HSE06 gives Cd2Hg4S3Se3 (space group Cm) (-0.8% biaxial strain in the (100) plane) a calculated band gap of 0.56 eV. r²SCAN gives the Ti-Ir-Ga compound Ti2IrGa3 (space group R-3m) a D_calc of 9.054 g/cm³, a nearest-neighbor distance averaged over all atoms of 2.646 Å, a unit-cell parameter a of 5.063 Å, a c lattice constant of 12.32 Å and an average Ti-site bond length (16 nearest neighbors) of 2.996 Å. HSE06 predicts that wolframite-type MgWO4 has a calculated band gap of 4.88 eV. Experimentally, it has a band gap of 4.06 eV (wolframite, direct, optical absorption). rVV10 gives C12H10CuN12 (space group P-1) (+1.5% biaxial strain in the (001) plane) (remark: doubtful) a direction-averaged hole mass mh (harmonic mean) of 3.601 m_0.